Calculated properties

Q: What does PBEsol give for MgCd3S3Se (Cm)?
A: The bulk modulus K is 57 GPa.

Q: What does r2SCAN give for FeB-type HfSi (+0.5% biaxial strain in the (100) plane) (remark: without LO-TO splitting)?
A: The highest-frequency Γ mode without LO–TO splitting is 403 1/cm.

Q: What does r2SCAN+SOC give for NbCuIn2 (P4/mmm)?
A: The atomic volume is 18.0 Å³/atom.

Q: What does GLLB-SC give for calcite-type MgCO3 (+1.5% biaxial strain in the (0001) plane, other dimensions held)?
A: The directionally averaged hole effective mass (harmonic mean) is 3.305 m_0.